DFT results

Compound	Space group	System	Functional	Remark	Result	observed
3R-calcium digermanide	R-3m	-	DFT (r2SCAN)	-	calculated electronic band gap 0.00 eV	-
CaMgTi2O6	Pmn21	-	DFT (PBEsol)	-	volume per atom 10.4 Å3/atom	-
CrPd2O6	C2/m	-	r2SCAN+rVV10	-	magnetic moment per atom 0.22 μB per atom	-
Ti4V2Co5Ir	Cm	-	PET-OMat-S (machine-learned potential)	-	incompressibility 174 GPa	-
Au3GeSb	P-1	-	DFT (PBEsol)	-	formation enthalpy 0.03 eV per atom	-
CrNi4	I4/m	-	HLE17	-	electronic density of states near the Fermi level (within about 0.2 eV) 1.222 states/eV per atom	-
Gd3CoAlS7	P63	V_S (q = 0) center (site 3 of 3), 24-atom supercell, referenced to the pure elements	DFT (PBEsol)	-	formation enthalpy 2.42 eV	-
InAl3AsSb3	P1	P_As center, substituted fraction x = 1/4	PET-OMAD-S (machine-learned potential)	-	substitution energy -0.07 eV	-
rock-salt neptunium monotelluride	-	(110) facet, t_film = 8.6 Å	HSE12s	-	calculated electronic band gap 0.00 eV	-
Lu2SeS	P4/mmm	-	SOGGA	-	volume per atom 19.9 Å3/atom	-
Sc3BiS6	P21/m	(010) facet, t_film = 7.5 Å	hybrid DFT (HSE06)	-	average nearest-neighbor distance ⟨d_NN⟩ 2.472 Å; extent of the slab's atomic coordinates along the surface normal 6.579 Å; shortest interatomic contact 2.384 Å	-
Ba2ZnAsSb	P21/m	(100) facet, t_film = 14.9 Å	HISS	-	calculated electronic band gap 1.14 eV	-
MoPt3Ni3	P63/m	-	DFT (PBEsol)	-	volume per atom 13.1 Å3/atom	-
Ti2Pt2In	-	(100) film, about 7 Å thick (on the ordered crystal's own axes)	HSEsol	-	electronic density of states near the Fermi level (within about 0.2 eV) 0.583 states/eV per atom	-
SrAuP	P-6m2	Ca_Sr center (site 1 of 2), substituted fraction x = 1/12	DFT (r2SCAN)	-	substitution energy 0.22 eV	-
Ba4SeTe3	Cmmm	P_Se center, substituted fraction x = 1/4	DFT (r2SCAN)	doubtful	substitution energy 3.36 eV	-
Hf2Ge	P-62m	neutral Hf vacancy (11-fold site), 27-atom cell, Ge-rich	optPBE-vdW	doubtful: it includes the strain energy of another functional's geometry	formation enthalpy 2.41 eV	-
Hf5Ru4Co	P4/mmm	(101) surface, 12.5 Å film	HISS	-	calculated electronic band gap 0.00 eV	-
TiNbMo4Ru2	R-3m	(11-20) facet, t_film = 6.6 Å	r2SCAN+D3(BJ)-ATM	-	work function 4.59 eV	-
Hf3ZrCN2	R3m	(11-20) facet, t_film = 8.0 Å	DFT (PBEsol)	-	work function 3.46 eV	-
Pd4Cu5	I4/mmm	-	MACE-MPA-0 (machine-learned potential)	-	wavenumber of the lowest-lying optical phonon at the Brillouin zone centre (negative if imaginary) 93.53 1/cm	-
Ba2N6BrCl	Pm	-	MACE-MPA-0 (machine-learned potential)	-	polycrystalline transverse sound velocity 2.291 km s⁻¹; Debye temperature from elastic constants 276.2 K	-
AuCu2Zn	I-4m2	(100) facet, t_film = 9.4 Å	MACE-MPA-0 (machine-learned potential)	-	specific surface energy 1.14 J m⁻²	-
CoPt2Pd2	I4/mmm	-	DFT (r2SCAN)	-	calculated electronic band gap 0.00 eV	-
PbSO3	P21/m	(010) surface, 10.6 Å film	DFT-LDA	-	conduction band minimum below the vacuum level 3.44 eV	-
yttrium orthoaluminate	Pnma	-	hybrid DFT (HSE06)	-	calculated density 5.374 g/cc; average nearest-neighbor distance ⟨d_NN⟩ 1.970 Å; a 5.328 Å; lattice parameter b 7.360 Å; lattice constant c 5.166 Å; avg. distance from Al to its 6 NNs 1.908 Å	density 5.35 g/cm³ (orthorhombic, single crystal, undoped), a = 3.68 Å (perovskite, pseudocubic one-formula cell, on the paper's own axes)
radium oxide	-	(11-20) slab, thickness of about 12 Å, with substitution of the outermost Ra by Sr	DFT (PBEsol)	-	average nearest-neighbor distance ⟨d_NN⟩ 2.545 Å; thickness excluding van der Waals radii 9.682 Å; distance from a substituted site to the nearest host atom in the film 2.478 Å	-
Ti5TaSb2	P-4m2	Ta_Sb (q = 0) center, 32-atom supercell, referenced to the pure elements	DFT (r2SCAN)	-	formation enthalpy 1.13 eV	-
Sr3NiAl3Ge2	P31m	V_Ge (q = 0) center, 27-atom supercell, referenced to the pure elements	rev-vdW-DF2	-	formation enthalpy 0.83 eV	-
calcium selenate	I41/a	V_Se (q = 0) center, 24-atom host supercell	rev-vdW-DF2	-	total magnetization of the cell 2 Bohr magnetons; largest on-site spin moment 0.461 Bohr magnetons	-
Li18Th9As16Se2	C2/m	middle pair	DFT (PBEsol)	doubtful	E_int of the pair (< 0 for attraction) 0.092 eV	-
Ba2Cu2BiS5	C2/m	(010) surface, 6.0 Å film	DFT (PBEsol)	-	specific surface energy 0.67 J m⁻²	-